Calculated properties

wurtzite GaN with Mg on 16.7% of the cation sites and Ti on 16.7% of the cation sites, (0001) film at +2% biaxial strain, one quasi-random Ga32Mg8Ti8N48 cell by r²SCAN (remark: the same calculation in r2SCAN+rVV10 missed its lab check) => in-plane optical dielectric constant (perpendicular to c) 5.88, electronic contribution-only relative permittivity ε∞,33, 3 ∥ c 6.06